Simulation summary

crystal	space group	system	method	remark	result
BiSb3Se2Te4	Pm, monoclinic	free-standing 2D crystal, 1L nanosheet	HSE06@PBE	-	IP 5.14 eV
Al3GaTe4	-	sheet	SCAN	-	IP 5.06 eV
Zr10Al6O	P-31m, trigonal	Al_Zr^× center (site 3 of 3), calculated in a cell of 34 atoms	DFT (r2SCAN)	-	near-Fermi-level density of states (DOS, window half-width ≈ 0.4 eV) 0.749 states/eV per atom
InGaSSe	-	sheet	DFT (LDA)	doubtful	electron affinity χ 4.54 eV
BP	P63/mmc	sheet, 3 layers	vdW-DF-cx	-	IP 5.25 eV
SrTiO3	P4/mmm, tetragonal	vanadium atom occupying a Ti lattice site, doped with 16.7% vanadium and biaxially strained by +1.5% in the (001) plane	DFT-PBEsol	-	unit-cell parameter a 3.954 angstrom; unit cell dimension c 3.833 angstrom; mean dopant-site bond length (CN = 6) 1.929 angstrom; volume change per atom -0.581 %
Ag2CO3	P21/m	(001) surface, 4.9 Å film	DFT-PBE	-	IP 5.73 eV
HfZrSiGeO8	I-4m2, tetragonal	-	revPBE	doubtful: it includes the strain energy of another functional's geometry	enthalpy of mixing ΔH_mix from the I-4m2 end members HfZrSi2O8 and HfZrGe2O8 7.695 meV atom⁻¹
InGaP2	P3m1	-	PBE+D3(BJ)	doubtful: it includes the strain energy of another functional's geometry	enthalpy of formation -0.26 eV/atom
SnF2	P41212, tetragonal	Ga_Sn center, 1 of 8 replaced	DFT-PBEsol	-	total spin magnetic moment of the cell 1 Bohr magnetons; maximum atom-resolved spin moment 0.559 Bohr magnetons
SnPbSi2CGe3	Pm, monoclinic	-	MACE-MPA-0 (machine-learned potential)	-	compression modulus 62 GPa
HfCo2Si	P4/mmm, tetragonal	(1 1 0) facet, 7.9 Å thick	DFT-PBEsol	-	workfunction 4.01 eV
α-HfNBr	-	free-standing 2D crystal, 1L nanosheet	PBE+D3(BJ)	-	electron affinity χ 3.95 eV
Pt3Pd3GeSi2	P31m, trigonal	-	DFT (r2SCAN)	-	near-Fermi-level density of states (DOS, window half-width ≈ 0.4 eV) 0.200 states/eV per atom
ordered In0.25Ga0.75N	Pc, monoclinic	C_N center (site 4 of 4), 12.5% C doping	DFT-PBE	doubtful	total spin magnetic moment of the cell 0.454 Bohr magnetons; maximum atom-resolved spin moment 0.105 Bohr magnetons
ScSb3Se2Te4	Pm, monoclinic	free-standing 2D crystal, 1L nanosheet	PBE+D3(BJ)	-	mean distance to the closest neighbouring atom 2.831 angstrom; out-of-plane distance between the outermost atoms 7.060 angstrom; unit-cell parameter a 4.088 angstrom; lattice parameter b 7.187 angstrom